DFT results

At the DFT (PBEsol) level, the (11-20) surface of InGaAlP3 (P3m1) (5.9 Å film) shows an electron affinity of 4.98 eV.
At the DFT (PBEsol) level, the (11-20) surface of wurtzite AlN (P63mc) (6.3 Å film) shows an electron affinity of 3.12 eV. When AlN (wurtzite, P63mc) is measured, the electron affinity is 1.9 eV (298 K).
At the DFT (PBEsol) level, the (100) surface of In2AlAs3 (I-4m2, No. 119) (8.4 Å slab) shows an electron affinity of 4.05 eV.
According to HSEsol, the (11-20) surface of ordered AlP0.5Sb0.5 (P3m1, No. 156) (6.1 Å slab) has an electron affinity of 4.46 eV.